Computed values

reaction [Cu(NO3)(H2O)3] + NO3⁻ ⇌ [Cu(NO3)2(H2O)2]⁻ + H2O in aqueous solution, ligand, in any protonation state: nitrate
functional: ωB97M-V/SMD//B3LYP-D4 with no outer waters
remark: this method missed its lab check; the method's mean absolute error on like measurements is 8.1 log units
log10 of the binding constant at 25 °C: 0.0
standard Gibbs energy of reaction at 25 °C: -0.1 kJ/mol

a-InGaZnO4 (cooling rate 3 K/ps), 12 O atoms (those within 4 Å of the defect) at an O vacancy (charge +2; the missing O was bonded to 2 In, 1 Ga and 1 Zn; nearest metals In at 2.0 Å, Zn at 2.1 Å, Ga at 2.3 Å, In at 2.8 Å and In at 2.8 Å)
functional: r2SCAN meta-GGA
remark: not checked against measurements; a learned potential made the glass; includes a lasting rearrangement of the glass; without the cell's charged background, about 0.2 eV higher per unit of positive charge
mean initial-state O 1s binding-energy shift (relative to the same atoms without the defect): 0.10 eV

La-doped HfO2/SiO2 on Si(001), O atom (bonded to 2 Si at 1.63 to 1.67 Å with an angle of 135°; 3.5 Å from the defect's centre; 0.9 Å into the amorphous SiO2 from the Si/SiO2 interface at the channel's lower face) at a Si dangling bond (backed by three Si) (charge 0; spin moment 1 μB; 0.7 Å into the Si from the Si/SiO2 interface at the channel's lower face) in a stack
functional: PBEsol ΔSCF on HSE06 geometries
remark: atoms' shifts narrowly missed their lab check; one small model of the interface; the mean of any spin-split line
core-level O 1s binding-energy shift (relative to the mean line inside the amorphous SiO2 on the channel's upper face without the defect): -0.87 eV

reactant complex of the gas-phase protolysis SiH3N(CH3)2 + HCOOH → SiH2(N(CH3)2)(OCHO) + H2, in the singlet electronic state
functional: ωB97X-D3(BJ)
Si-H distance (bond that the reaction breaks): 1.48 Å
Si-H Mayer bond order (bond that the reaction breaks): 0.96
H-O distance (bond that the reaction breaks): 1.02 Å
H-O Mayer bond order (bond that the reaction breaks): 0.88
Si-O distance (bond that the reaction forms): 3.17 Å
Si-O Mayer bond order (bond that the reaction forms): 0.04

SiH2I2 adsorbed on Si(100)-(2×1), with one OH and one H on each dimer, and every OH on the same side of the row, coverage 0.85 per nm², intact
functional: HSE06-D3//r2SCAN+rVV10
remark: not checked against measurements
adsorption energy (negative if bound): -0.69 eV

perovskite phase of NaTaO3, (001) epilayer, -1% equibiaxial strain, Pnma, pseudocubic axes chosen so that a ≤ b
functional: DFT (PBEsol)
remark: not checked against measurements
lattice constant a: 3.852 Å
lattice constant b: 3.852 Å
lattice constant c: 3.914 Å
volume per formula unit: 58.06 Å³
mean bond angle at the anions that join octahedra: 156.8 degrees

SiO2 (amorphous, surface OH: 4.1 nm⁻²), band of the Si-O stretch of O bonded to Hf and Si (the lower in wavenumber of 2 such; one mode per cell) at the reacting site after the step O-H* + O-Hf(NEtMe)3* → (O)2Hf(NEtMe)2* + HNEtMe (earlier: Hf(NEtMe)4 binds at O-H and loses NEtMe as HNEtMe), supercell cross-section 1.5 nm²
functional: DFT (PBEsol)
remark: such values missed their lab check in r2SCAN+rVV10; one small patch, and a learned potential made the glass; the product may have lower forms
harmonic wavenumber: 940 cm-1

nitrogen incorporated in place of oxygen in an amorphous oxide of In, Ga and Zn in the atomic ratio 10:1:1, O site originally coordinated by three In at 2.07, 2.10 and 2.16 Å, Fermi level at the CBM, relative to ½N2 and ½O2
functional: HSE06 hybrid DFT
remark: a learned potential made the glass; not checked against measurements, and a related check on crystals missed; one site in one model
formation energy (charge +1): 5.22 eV
formation energy (charge -1): 4.89 eV